Simulation summary

wurtzite Al₀.₇₅Sc₀.₂₅N alloyed with La at 16.7% of the cation sites, (0001) film, biaxial strain ε = -1%, one Al₂₈Sc₁₂La₈N₄₈ quasirandom cell, lowest-lying unconstrained +P to −P path found, 48 f.u. by r2SCAN+rVV10 (remark: not checked against measurements; the path passes a structure below both polar states; the saddle is unconfirmed) => polarization switching barrier 23.5 meV per formula unit